Crystal; Space group; Case; Method; Result
Ag2K; Imma; -; r2SCAN; calculated band gap 0.00 eV
SnSi4Ge5; Imm2; -; HISS; atomic volume 22.3 Å3/atom
InCd2LiTe4; I-42m; -; AM05; hole effective mass (harmonic mean over directions) 0.329 m_e
Nb3Ta3As3Sb2P; C2; ε_biax = -1.5% in the (001) plane; r2SCAN; atomic volume 18.0 Å3/atom